First-principles data

HSE06 predicts that a (101) slab of zavaritskite (BiOF) (Bi-terminated, with O beneath, from the bulk band edges) has an IP of 6.02 eV. r2SCAN+U predicts that the (110) surface of Li2FeSiO4 (Pmn21) (ending in Fe over O, from the bulk band edges) has an IP of 4.48 eV. HSE06 gives a (100) slab of CrO2F2 (P21/c) (O-terminated, with O and Cr beneath, from the bulk band edges) an IP of 9.98 eV. r2SCAN predicts that the (210) surface of CdZn3Se4 (P-43m) (ending in half a plane of Zn over Se, Zn (out of CdZn) and Se, from the bulk band edges) has an IP of 5.72 eV. r2SCAN predicts that a (010) slab of BaCuSi2P3 (P21/m) (BaCuP-terminated, with SiP beneath, from the bulk band edges) has an IP of 3.71 eV. r2SCAN predicts that a (311) slab of lacunar spinel GaMo4Se8 (terminated by Mo (out of GaMo), with 2 Se and Mo beneath, from the bulk band edges) has an IP of 4.19 eV. r2SCAN gives a (101) slab of Sr2ScO3F (P4/nmm) (terminated by O (out of ScO), with Sc (out of ScO) and OF beneath, from the bulk band edges) an IP of 4.75 eV. r2SCAN predicts that a (101) slab of Y2S3 (Pnma) (S-terminated, with S and YS beneath, from the bulk band edges) has an IP of 6.18 eV. HSE06 gives a (001) slab of BaZn2O3 (Immm) (Zn-terminated, with O beneath, from the bulk band edges) an IP of 5.40 eV. r2SCAN+rVV10 gives a (100) slab of C5H3ClCuNS (P21/c) (Cl-terminated, with H beneath, from the bulk band edges) an IP of 3.91 eV. r2SCAN gives the (010) surface of CaV2O6·4H2O (P-1) (ending in H over O (out of OH), H (out of OH), H and O, from the bulk band edges) an IP of 6.79 eV. r2SCAN predicts that a (10-1) slab of Li3Ba2TaN4 (C2/c) (Ba-terminated, with N beneath, from the bulk band edges) has an IP of 1.92 eV.